Computed values

wurtzite GaN [P63mc], F on N's site next to P on N's site, in its lowest form at each charge | HSE06 (remark: not checked against measurements) | change in formation energy at a hydrostatic volume change of -1.5% (charge +2, Fermi level at the valence band top) 390 meV | change in formation energy at a hydrostatic volume change of +1.5% (charge +2, Fermi level at the valence band top) -384 meV | change in formation energy at -2% biaxial strain in the (001) plane (charge +2, Fermi level at the valence band top) 954 meV | change in formation energy at +2% biaxial strain in the (001) plane (charge +2, Fermi level at the valence band top) -681 meV | change in formation energy at -1% strain under uniaxial stress along [100] in the most favourable orientation (charge +2, Fermi level at the valence band top) 224 meV | change in formation energy at +1% strain under uniaxial stress along [100] in the most favourable orientation (charge +2, Fermi level at the valence band top) -98 meV
Si₀.₅Ge₀.₅(100)-(2×1) surface, each dimer atom capped by one H, etch step (*Ge)2(*SiH)GeF + HF(g) + H2O(g) → (*Ge)(*SiH)GeF2 + *GeH + H2O(g) (HF breaking the Ge-Ge back bond, with H2O as the proton's relay), cell area 1.22 nm² | r2SCAN+rVV10 (remark: one random arrangement of the alloy) | lower bound on the transition state's imaginary frequency 773 cm-1
loss of Cl⁻ from RuCl₃(OH) on gas-phase electron attachment to leave neutral RuCl₂(OH) | r2SCAN-D4//ωB97X-D3(BJ) (remark: not checked against measurements; a ground state's spin is unsure) | thermochemical threshold energy at 0 K -0.90 eV
gallium arsenide (GaAs), Ti_Ga, net spin moment: 1 μB for charge 0, 2 μB for charge -1 | DD-r2SCAN (remark: such values missed their lab check) | emission width at 0 K (electron capture at charge 0) 0.10 eV | emission width at 0 K (hole capture at charge -1) 0.10 eV
MgO [Fm-3m], Sr on Mg's site | r2SCAN with HSE06 band edges + a polaron self-interaction correction | zero phonon line (electron capture at charge +1) 5.97 eV | relaxation energy (electron capture at charge +1) 0.85 eV | mean phonon energy (electron capture at charge +1) 71 meV | lower bound on the Huang Rhys factor (electron capture at charge +1) 12.0 | classical barrier to nonradiative capture (electron capture at charge +1) 7.77 eV | emission width at 300 K (electron capture at charge +1) 0.61 eV
CH₃N* dissociation to CH₃* + N* on the Ti₅Si₃(0001) surface exposing both Si and Ti | harmonic transition-state theory on r2SCAN+rVV10//rev-vdW-DF2 (remark: the same calculation in rev-vdW-DF2 missed its lab check on barriers; run without spin, with rev-vdW-DF2's change with spin added; the program warned about an electronic state) | log10 of the forward rate constant in s⁻¹ (200 °C) -1.3 | log10 of the forward rate constant in s⁻¹ (300 °C) 1.4 | log10 of the forward rate constant in s⁻¹ (400 °C) 3.3 | log10 of the backward rate constant in s⁻¹ (300 °C, per site at unit coverages) -11.6
InGaZnO₄ in a low-density amorphous state at 5.53 g/cm³, O atom (bonded to 1 In, 1 Ga and 2 Zn; to 1 In and 3 Zn without the defect; 3.07 Å from the defect) at interstitial H (charge -1; as H on metal; nearest metals Zn at 1.6 Å, Zn at 1.7 Å, In at 3.2 Å, In at 3.4 Å and Zn at 3.4 Å) | r2SCAN (remark: not checked against measurements; a learned potential made the glass; usually not the lowest form at this charge; without the cell's charged background, about 0.2 eV higher per unit of positive charge; with the core hole its sign may differ) | initial-state O 1s binding-energy shift (relative to its element's mean in the defect-free film) 0.33 eV | initial-state O 1s binding-energy shift (relative to the same atom without the defect) 0.29 eV
cleavage of the Ge–H bond in the SiGe cluster model GeH₂(SiH₃)-H by aqueous F⁻, extra explicit H2O: 3, etchant: 1 mol/L, pathway: direct, no adduct | LC-ωPBE-D3(BJ)/SMD//B3LYP-D4 (remark: this method missed its lab check; ωB97M-V's barriers for Ge and SiGe are far above those from measured etch rates) | Gibbs energy barrier at 25 °C (largest rise from the reactants or any minimum reached first) 186.6 kJ/mol | log10 of the Eyring rate per bond in s⁻¹ (25 °C, 1 mol/L of etchant) -19.9
pristine Ru(0001), reaction Ru(tmm)(CO)3 → C7H5O3Ru* + H* (by C-H scission; Ru(tmm)(CO)3 = tricarbonyl(trimethylenemethane)ruthenium) at a full inhibitor layer of thiophene (bound by thiophene → C4H4S*; 2.5 per nm²), 1.57 nm² supercell, gas pressure 10 Pa | transition-state theory on optB88-vdW//r2SCAN+rVV10 (remark: not checked against measurements; with estimated vibrations) | log10 of the rate constant of the reaction from the adsorbed state in s⁻¹ (250 °C) 1.1
Σ3(55-7)/(-1-13)[1-10] asymmetric tilt GB in diamond cubic Ge | HSE06 (remark: not checked against measurements; a lower structure may exist; may depend on the cell's size) | grain boundary energy 0.492 J/m²
clean GaAs(001)-(2×4)β2, neutral Zn atom on Ga's site, surface supercell of 2.55 nm² | r2SCAN+rVV10 (remark: this method missed its lab check; a carrier lies partly on the slab's underside; may include the trapping of the dopant's carrier) | segregation energy from the sixth atomic layer to the second atomic layer (a fourfold site) (negative if favourable) 0.16 eV | segregation energy from the sixth atomic layer to the second atomic layer (a threefold site) (negative if favourable) -0.23 eV | segregation energy from the sixth atomic layer to the fourth atomic layer (negative if favourable) -0.16 eV
the aqueous equilibrium [Fe(CN)5(H2O)]³⁻ + CN⁻ ⇌ [Fe(CN)6]⁴⁻ + H2O, ligand, in any protonation state: cyanide | PBE0-D3(BJ)/SMD//B3LYP-D4 with 12 explicit outer waters (remark: the same calculation in ωB97M-V/SMD missed its lab check; the method's mean absolute error on like measurements is 2.2 log units; a species may have a lower form) | log10 of the binding constant at 25 °C 9.9